Computed values

Formula, System, Method, Remark, "Energy of molecular adsorption, with negative values meaning bound [eV]"
amorphous HfO2 with 6.7 OH per nm², "MoO2Cl2 adsorbed on a full inhibitor layer of bis(dimethylamino)dimethylsilane (bound by SiMe2(NMe2)2 + H* → SiC4H12N* + C2H7N; 1.7 per nm²), 1.19 nm² cell", HSE06-D3(BJ)//r2SCAN+rVV10, not checked against measurements; includes a rearrangement of the surface; one patch of a glass that a learned potential made, -1.73
clean TiN(100), "tricarbonyl(trimethylenemethane)ruthenium adsorbed on a full inhibitor layer of acetone (bound by acetone → C3H5O* + ½ H2; 3.4 per nm²), lateral cell area: 1.78 nm²", r2SCAN+rVV10, not checked against measurements; its electronic state is in doubt, -0.59
H–Si(110) (every top-layer Si singly H-terminated), "tricarbonyl(2,3-dimethylbutadiene)ruthenium adsorbed, lateral cell area: 1.25 nm²", rev-vdW-DF2//r2SCAN+rVV10, not checked against measurements, -0.44
bare Co(0001), "H2O adsorbed on a full inhibitor layer of acetic acid (bound by AcOH → C2H3O2* + ½ H2; 6.8 per nm²), 1.47 nm² cell", rev-vdW-DF2//r2SCAN+rVV10, r2SCAN+rVV10 missed its lab check on layers' densities and losses, -0.54
clean (001) surface of C54-type TiSi₂, "MoO2Cl2 adsorbed on a full inhibitor layer of bis(dimethylamino)dimethylsilane (bound by SiMe2(NMe2)2 → SiC4H12N* + C2H6N*; 1.3 per nm²), lateral cell area: 1.57 nm²", rev-vdW-DF2//r2SCAN+rVV10, not checked against measurements; includes a rearrangement of the surface; the slab has a lower form, -4.49
amorphous SiO₂ with 4.1×10¹⁴ OH/cm², "H2O adsorbed on a full inhibitor layer of CF3COOH (bound by CF3COOH + OH* → C2O2F3* + H2O; 3.4 per nm²), lateral cell area: 1.45 nm²", optB88-vdW//r2SCAN+rVV10, r2SCAN+rVV10 missed its lab check on layers' densities and losses; one patch of a glass that a learned potential made; the slab has a lower form, -0.59
amorphous Ta₂O₅ with 4.7×10¹⁴ OH/cm², "dicarbonyl(methylcyclopentadienyl)(nitrosyl)molybdenum adsorbed, lateral cell area: 1.27 nm²", HSE06-D3(BJ)//r2SCAN+rVV10, not checked against measurements; one patch of a glass that a learned potential made; the slab has a lower form, -1.53
"wurtzite CoO(0001) with 5.7 bridging OH per nm² (a model of cobalt's native oxide), carrying the product of O-H* + Mo(NtBu)2(NMe2)2 → O-Mo(NtBu)2(NMe2)* + HNMe2", "H2 adsorbed, lateral cell area: 1.40 nm²", r2SCAN+rVV10, not checked against measurements; the reference surface relaxed to a lower form, -0.07
bare ruthenium(0001), "tetrakis(tert-butoxo)hafnium adsorbed on a full inhibitor layer of (dimethylamino)trimethylsilane (bound by SiMe3(NMe2) → SiC5H14N* + ½ H2; 1.9 per nm²), lateral cell area: 1.57 nm²", r2SCAN+rVV10, not checked against measurements, -0.80
bare Ir(111), "MoCl5 adsorbed on a full inhibitor layer of aniline (bound by aniline → aniline*; 1.3 per nm²), 1.59 nm² cell", rev-vdW-DF2//r2SCAN+rVV10, not checked against measurements, -3.72
bare β-Mo2N(001), "(dimethylamino)trimethylsilane adsorbed, lateral cell area: 1.44 nm²", RPBE//r2SCAN+rVV10, not checked against measurements; its electronic state is in doubt; r2SCAN+rVV10's magnetism here may be an artefact; the slab has a lower form, 0.52
hydroxylated hexagonal La₂O₃(0001) (10.0 OH/nm²), "HfCl4 adsorbed on a full inhibitor layer of butanethiol (bound by BuSH + OH* → C4H9S* + H2O; 5.8 per nm²), lateral cell area: 1.20 nm²", ωB97M-V//r2SCAN+rVV10, "not checked against measurements; the slab has a lower form; the surface has many forms, and lower ones may exist", -0.39
bare tungsten(110), "H2O adsorbed on a full inhibitor layer of N,N-dimethylaniline (bound by PhNMe2 → C8H10N* + ½ H2; 2.0 per nm²), lateral cell area: 1.48 nm²", RPBE//r2SCAN+rVV10, r2SCAN+rVV10 missed its lab check on layers' densities and losses, 0.02
"Ge(100)-(2×1), with one H on each dimer atom", "RuO4 adsorbed, 1.28 nm² cell", HSE06-D3(BJ)//r2SCAN+rVV10, not checked against measurements; an electron probably moves on adsorption; its electronic state is in doubt, -0.54
amorphous WO₃ with 4.1 × 10¹⁴ OH/cm² (model of W native oxide), "H2 adsorbed on a full inhibitor layer of butylphosphonic acid (bound by BuPO3H2 + OH* → PC4H10O3* + H2O; 1.4 per nm²), lateral cell area: 1.46 nm²", optB88-vdW//r2SCAN+rVV10, r2SCAN+rVV10 missed its lab check on layers' densities and losses; one patch of a glass that a learned potential made, -0.13
"non-crystalline RuO₂ skin on Ru(0001) carrying 3.8 OH groups per nm² (native oxide of ruthenium, modelled)", "tetrakis(dimethylamido)hafnium adsorbed on a full inhibitor layer of 3-hexyne (bound by hexyne → C6H10*; 0.6 per nm²), lateral cell area: 1.57 nm²", rev-vdW-DF2//r2SCAN+rVV10, not checked against measurements; its electronic state is in doubt; one patch of a glass that a learned potential made, -2.60
bare copper(111), "trihydrido(trimethylamine)aluminium adsorbed on a full inhibitor layer of butanethiol (bound by BuSH → C4H9S* + ½ H2; 6.1 per nm²), lateral cell area: 1.48 nm²", rev-vdW-DF2//r2SCAN+rVV10, not checked against measurements, -0.26
amorphous Al₂O₃ with 7.2×10¹⁴ OH/cm², "Mo(CO)6 adsorbed on a full inhibitor layer of trimethoxy(phenyl)silane (bound by SiPh(OMe)3 + H* → SiC8H11O2* + CH4O; 1.8 per nm²), less one molecule per cell,, lateral cell area: 1.11 nm²", rev-vdW-DF2//r2SCAN+rVV10, not checked against measurements; one patch of a glass that a learned potential made; the slab has a lower form, -0.65
hydroxylated wurtzite ZnO(0001) (5.6 bridging OH/nm²), "MoO2Cl2 adsorbed on a full inhibitor layer of butanethiol (bound by BuSH + OH* → C4H9S* + H2O; 5.5 per nm²), less one molecule per cell,, lateral cell area: 1.44 nm²", optB88-vdW//r2SCAN+rVV10, not checked against measurements; it binds more strongly between the inhibitors; the polar slab has an unscreened field, -0.50
"O-precovered Mo(110) (θ = 0.5 ML, threefold hollows, 2×1 structure)", "tetrakis(dimethylamido)hafnium adsorbed on a full inhibitor layer of aniline (bound by aniline → C6H6N* + ½ H2; 3.9 per nm²), lateral cell area: 1.82 nm²", r2SCAN+rVV10, not checked against measurements, -0.81
H-terminated Si₀.₅Ge₀.₅(100)-(2×1) (one H per dimer atom), "SiCl4 adsorbed, lateral cell area: 1.22 nm²", rev-vdW-DF2//r2SCAN+rVV10, not checked against measurements; one random arrangement of the alloy, -0.30
amorphous InGaZnO₄ with 6.9×10¹⁴ OH/cm², "MoOCl4 adsorbed, lateral cell area: 1.16 nm²", HSE06-D3(BJ)//r2SCAN+rVV10, not checked against measurements; includes a rearrangement of the surface; one patch of a glass that a learned potential made; the adsorbed molecule has a nearly broken bond; the slab has a lower form, -2.76
"θ-TaN(0001), with a full layer of NH in the places of the next N", "MoF6 adsorbed, 0.89 nm² cell", RPBE//r2SCAN+rVV10, not checked against measurements; includes a rearrangement of the surface; its electronic state is in doubt, -0.59
adsorbate-free (111) surface of CoSi₂ whose outermost trilayer is Si-Co-Si, "RuO4 adsorbed, lateral cell area: 1.10 nm²", rev-vdW-DF2//r2SCAN+rVV10, not checked against measurements, -4.97
bare platinum(111), "tricarbonyl(trimethylenemethane)ruthenium adsorbed on a full inhibitor layer of butylphosphonic acid (bound by BuPO3H2 → PC4H10O3* + ½ H2; 4.8 per nm²), less one molecule per cell,, lateral cell area: 1.67 nm²", optB88-vdW//r2SCAN+rVV10, not checked against measurements; the reference layer relaxed to a lower form, -0.91
"AlN(0001), with NH2 on three in four of the top Al atoms and NH3 on the rest, carrying the product of N-H* + Ru(acac)3 → N-Ru(acac)2* + Hacac", "H2 adsorbed, lateral cell area: 1.00 nm²", HSE06-D3(BJ)//r2SCAN+rVV10, not checked against measurements; the polar slab has an unscreened field; the precursor's own reaction is doubtful, -0.11
OH-terminated 4H-SiC(0001) (one OH per surface Si atom), "bis(ethylbenzene)molybdenum adsorbed, lateral cell area: 0.98 nm²", optB88-vdW//r2SCAN+rVV10, not checked against measurements; an electron probably moves on adsorption; on the hexagonally stacked one of this polytype's two terraces, -1.16